[GLLB-SC] NaLi₂CuTiSe₄ in P4̄2m (remark: doubtful): hole mass (harmonic mean over directions) = 1.417 m_e
[DFT (LDA)] CaFCl in P4/nmm, +1.5% biaxial strain in the (001) plane, other dimensions held (remark: doubtful): hole mass (harmonic mean over directions) = 1.375 m_e
[rev-vdW-DF2] CdGeSb₂Se₅ in P3m1 (remark: doubtful: the gap is so narrow that the bands may be inverted): hole mass (harmonic mean over directions) = 0.366 m_e
[PW91] SnGeSSe, free-standing 2D crystal, uniaxial Δa/a0 = +2%, with a the shortest lattice vector: hole mass (harmonic mean over directions) = 0.183 m_e